r2SCAN+rVV10 with HSE06 band edges gives F-43m GaAs(110) on Pnnm OsAs2(001), fit 2 a valence-band offset (film minus the substrate) of 0.104 eV and a conduction-band offset (film minus the substrate) of 0.155 eV.

r2SCAN meta-GGA gives Ni2BeZn [No. 123] (partner: GaN(10-10), face: (1 0 3)) a W_ad on GaN(10−10) (r2SCAN) of 1.80 J/m² and a r2SCAN wetting ratio W_a/W_c on GaN(10−10) substrates of 0.41.